DFT results

Compound & Space group & System & Method & Remark & Result \\
\hline
isolated slab with 4 metal-atom layers built from bulk ferroelectric Pca21 ZrO$_2$ in the (111) orientation & - & polar axis c, with 4 H2O taken up on each face and 1 × (H⁺ taken off on the positive face and H⁺ added on the negative face) per 46 Å² cell & LDA on r2SCAN+rVV10 geometries & not checked against measurements & surface energy (mean of both faces, relative to the crystal and free H2O at 0 K) -0.73 J m-2; total energy referenced to the bulk monoclinic (P21/c) crystal and isolated H$_2$O molecules at T = 0 K -221.7 meV per cation; E(parent bulk) − E(monoclinic P21/c bulk) 40.1 meV per cation; E$_{ads}$(H$_2$O) per cell vs. the bare slab (negative = favourable) -12.778 eV \\
self-supporting (001)-cut sheet of tetragonal anatase (I41/amd) TiO$_2$ made up of 6 layers of cations & - & at +2% biaxial strain, bare & one-shot HSE06 on r2SCAN+rVV10 orbitals and geometries & not checked against measurements & surface energy (mean of both faces, relative to the equally strained crystal) 1.11 J m-2 \\
free-standing ($\bar{1}$01) slab of monoclinic (P21/c) HfO$_2$ with 8 cation layers & - & with 3 × (O replaced by NH) on each face per 35 Å² cell & LDA on r2SCAN+rVV10 geometries & not checked against measurements & surface energy (mean of both faces, relative to the crystal and free NH3 and H2O at 0 K) 2.91 J m-2; formation energy relative to bulk monoclinic P21/c and gas-phase NH$_3$ and H$_2$O at 0 K 786.6 meV per cation; E$_{sub}$ per O replaced by NH (referenced to the clean slab, NH$_3$ consumed, H$_2$O formed, negative if favored) 0.861 eV \\
isolated slab with 6 metal-atom layers built from bulk ferroelectric Pca21 Hf$_{0.5}$Zr$_{0.5}$O$_2$ in the (010) orientation & - & polar axis c, Hf and Zr in alternate planes, with 3 H2O taken up on each face per 27 Å² cell & r2SCAN on r2SCAN+rVV10 geometries & the same calculation in r2SCAN+rVV10 missed its lab check & surface energy (mean of both faces, relative to the crystal and free H2O at 0 K) -0.45 J m-2; [E(slab + n H$_2$O) − E(bare slab) − n E(H$_2$O)]/n -1.332 eV \\
free-standing rutile (P42/mnm) SnO$_2$(100) slab with 6 cation layers & - & at -2% biaxial strain, bare & LDA on r2SCAN+rVV10 geometries & not checked against measurements & surface energy (mean of both faces, relative to the equally strained crystal) 1.51 J m-2; energy relative to the bulk rutile (P42/mnm) phase without strain 474.3 meV per cation; energy of the equally strained crystal that it was cut from relative to the bulk rutile (P42/mnm) phase without strain 15.9 meV per cation; unsigned vacuum potential jump ΔV$_{vac}$ between opposite faces 0.00 eV \\
nickel monoaluminide & Pm$\bar{3}$m, cubic & (5 $\bar{1}$ 1) surface plane, unreconstructed, vicinal to Al-ended (100), second lowest-energy edge termination in PBEsol at midway chemical potentials, whose least coordinated atom is Al with 6 neighbours, stoichiometric & r2SCAN+rVV10 on rescaled PBEsol geometries & not checked against measurements & surface energy (chemical potentials midway between the pure elements' limits) 2.44 J m-2 \\
(111) nickel monosilicide surface & Pnma, orthorhombic & outer planes as cut: Ni/Si/Ni/Ni at depths of 0.0/0.2/1.0/1.2 Å, axes: 5.2 × 3.4 × 5.6 Å & r2SCAN+rVV10//rev-vdW-DF2 & not checked against measurements; the surface reconstructs far from this termination & surface energy (at mid-range chemical potentials) 2.79 J m-2 \\
(111) cobalt disilicide surface & - & fluorite structure, unreconstructed, terrace ending in a whole Si-Co-Si layer & RPBE on rescaled PBEsol geometries & not checked against measurements & surface energy 1.35 J m-2 \\
a free-standing (10-10) film of 3 cation layers cut from wurtzite (P63mc) AlN & - & bare & PBEsol in Quantum ESPRESSO on r2SCAN+rVV10 geometries & not checked against measurements; it may have no barrier to the lower form; only metastable & surface energy (mean of both faces) 2.37 J m-2 \\
(10$\bar{1}$2) Al$_5$W surface & P6$_3$22, hexagonal & outer planes as cut: AlW/Al2/AlW/Al2 at depths of 0.0/0.5/1.0/1.5 Å & RPBE//rev-vdW-DF2 & not checked against measurements & surface energy (at mid-range chemical potentials) 2.05 J m-2 \\
substrate-free film of 10 cation layers cut parallel to (11$\bar{2}$0) from a wurtzite-type GaN crystal (P63mc) & - & with 1 HF taken up on each face per 29 Å² cell & PBEsol on r2SCAN+rVV10 geometries & not checked against measurements & surface energy (mean of both faces, relative to the crystal and free HF at 0 K) 0.61 J m-2; ΔE vs. bulk WZ (P63mc) + free HF at 0 K 109.9 meV per cation; [E(slab + n HF) − E(bare slab) − n E(HF)]/n -2.231 eV \\
(112) titanium trialuminide surface & I4/mmm, tetragonal & axes: 3.8 × 3.8 × 8.6 Å & RPBE//rev-vdW-DF2 & not checked against measurements & surface energy 1.38 J m-2 \\